Simulation summary

When a neutral O vacancy defect in tetragonal CuBiOTe [#129] (32-atom cell, from the pure elements) is calculated with DFT-PBE, the formation energy E_f is 3.01 eV.

We ran MACE-MPA-0 (machine-learned potential) on a neutral Zn vacancy (site 2 of 4) in MgZn4O5 [R3m] (30-atom cell, from the pure elements) and found that its formation energy E_f is 4.87 eV.

We ran DFT-PBEsol on a neutral Cs vacancy defect in vacancy-ordered double perovskite Cs₂PtI₆ (36-atom cell, from the pure elements) (remark: doubtful) and found that its formation energy E_f is 4.12 eV.

We ran DFT-PBEsol on a neutral Sn vacancy (site 1 of 4) in Sn4Si4C5Ge3 [Pm] (32-atom cell, from the pure elements) and found that its formation energy E_f is 2.68 eV.

When a neutral Si vacancy (site 2 of 2) in GeSi5N8 [I-4] (28-atom cell, from the pure elements) is calculated with PET-OMat-S (machine-learned potential), the formation energy E_f is 9.73 eV.

We ran MACE-MPA-0 (machine-learned potential) on a neutral Al vacancy defect in β-GaAlO₃ (30-atom cell, from the pure elements) and found that its formation energy E_f is 12.40 eV.

When a neutral Cu-on-Ta antisite in TaCu [R-3m] (32-atom cell, Cu-rich) is calculated with DFT-PBEsol (remark: doubtful: it includes the strain energy of another functional's geometry), the formation energy E_f is 0.72 eV.

We ran MACE-MPA-0 (machine-learned potential) on a neutral O vacancy defect (site 3 of 4) in monoclinic LuScSi₂O₇ [#5] (33-atom cell, from the pure elements) and found that its formation energy E_f is 5.83 eV.

We ran r2SCAN+rVV10 on a neutral Ba vacancy defect in cubic Ba₂CoWO₆ [#225] (30-atom cell, from the pure elements) (remark: doubtful: it includes the strain energy of another functional's geometry) and found that its formation energy E_f is 7.24 eV.

When a neutral Cu-on-Ta antisite in sulvanite-type Cu3TaS4 [P-43m] (32-atom cell, from the pure elements) is calculated with DFT (r2SCAN) (remark: doubtful: it includes the strain energy of another functional's geometry), the formation energy E_f is 5.15 eV.

We ran RPBE on a neutral Ga-on-P antisite (site 3 of 3) in Ga2NP [P3m1] (36-atom cell, from the pure elements) (remark: doubtful: it includes the strain energy of another functional's geometry) and found that its formation energy E_f is 2.39 eV.

When a neutral Si vacancy defect (site 4 of 5) in monoclinic ordered Sn₀.₅Si₂.₅N₄ [#6] (28-atom cell, from the pure elements) is calculated with DFT (r2SCAN) (remark: doubtful: the cell, or its vacuum, may be too small for this result), the formation energy E_f is 10.31 eV.

When a neutral Pd vacancy in K2PdCl4 [P4/mmm] (under +0.75% of biaxial strain in the (001) plane, 28-atom cell, from the pure elements) is calculated with DFT-PBEsol, the formation energy E_f is 3.53 eV.

We ran LAK on a neutral O vacancy defect (site 2 of 2) in rhombohedral ordered ScGa₀.₅Al₀.₅O₃ [#146] (40-atom cell, from the pure elements) (remark: doubtful: it includes the strain energy of another functional's geometry) and found that its formation energy E_f is 6.05 eV.

We ran DFT (r2SCAN) on a neutral O vacancy defect (site 4 of 6) in orthorhombic ordered Hf₀.₇₅Zr₀.₂₅O₂ [#25] (24-atom cell, from the pure elements) (remark: doubtful: it includes the strain energy of another functional's geometry) and found that its formation energy E_f is 6.42 eV.

When a neutral Re vacancy defect (site 1 of 2) in MgZn2-type ZrRe₂ (36-atom cell, Zr-rich) is calculated with DFT-PBE, the formation energy E_f is 2.18 eV.

When a neutral Ga vacancy defect (site 2 of 3) in rhombohedral Ga₃Al₄P₇ [#160] (42-atom cell, from the pure elements) is calculated with DFT-PBEsol, the formation energy E_f is 4.51 eV.

We ran DFT-PBEsol on a neutral O vacancy defect in ilmenite-type LiNbO₃ (40-atom cell, from the pure elements) and found that its formation energy E_f is 5.70 eV.

When a neutral Sn vacancy defect (site 2 of 4) in trigonal SnSi₂ [#156] (36-atom cell, Sn-rich) is calculated with DFT-PBEsol, the formation energy E_f is 2.11 eV.

When a neutral Si-on-Zr antisite in reidite (ZrSiO₄) (24-atom cell, from the pure elements) is calculated with PET-OMat-S (machine-learned potential), the formation energy E_f is 6.16 eV.

We ran DFT-PBEsol on a neutral N interstitial defect in Rh (27-atom cell, from the pure elements) and found that its formation energy E_f is 1.57 eV.

We ran PET-OMat-S (machine-learned potential) on a neutral P-on-In antisite (next to 1 N) in rhombohedral In₂NP [#160] (28-atom cell, from the pure elements) and found that its formation energy E_f is -0.54 eV.

We ran SevenNet-0 (machine-learned potential) on a neutral F interstitial in wurtzite MgO [P63mc] (36-atom cell, Mg-rich) and found that its formation energy E_f is -0.67 eV.

When a neutral Ge vacancy defect (site 2 of 2) in trigonal Sn₃CGe₂ [#156] (24-atom cell, from the pure elements) is calculated with rev-vdW-DF2 (remark: doubtful: it includes the strain energy of another functional's geometry), the formation energy E_f is 0.13 eV.

When a neutral Cu vacancy defect in trigonal Cu₂Al₃ [#164] (30-atom cell, Al-rich) is calculated with PET-MAD-S 1.6 (machine-learned potential), the formation energy E_f is 0.46 eV.

When a neutral Ag vacancy defect in rhombohedral LaAgF₄ [#166] (24-atom cell, from the pure elements) is calculated with DFT-PBEsol, the formation energy E_f is 0.34 eV.

We ran MACE-MPA-0+D3(BJ) (machine-learned potential) on a neutral O vacancy in Ti2SO [Imm2] (32-atom cell, from the pure elements) and found that its formation energy E_f is 5.07 eV.

When a neutral S vacancy defect (site 2 of 4) in trigonal WSSe [#156] (36-atom cell, from the pure elements) is calculated with PET-OMat-S+D3(BJ) (machine-learned potential), the formation energy E_f is 3.85 eV.

When a neutral N vacancy defect (next to 3 Ge and 1 Si) in rhombohedral ordered Ge₂.₅Si₀.₅N₄ [#166] (28-atom cell, from the pure elements) is calculated with PET-MAD-S 1.6 (machine-learned potential), the formation energy E_f is 2.30 eV.

We ran DFT (LDA) on a neutral Si vacancy defect (site 5 of 8) in monoclinic Ge₃Si₄ [#8] (42-atom cell, Si-rich) and found that its formation energy E_f is 3.26 eV.

We ran revPBE on a neutral Al vacancy (6-fold site) in YSc2Al3N6 [Cm] (24-atom cell, from the pure elements) (remark: doubtful: it includes the strain energy of another functional's geometry) and found that its formation energy E_f is 5.12 eV.

When a neutral As-on-Tl antisite in Tl3AsSe3 [R3m] (28-atom cell, from the pure elements) is calculated with DFT-PBE (remark: doubtful), the formation energy E_f is 1.81 eV.